First-principles data

- ZnY₃N in Pmmm, keeping the MgY₃N lattice: GGA-PBEsol lowest optical phonon frequency at Γ (imaginary shown as negative) 62.91 cm⁻¹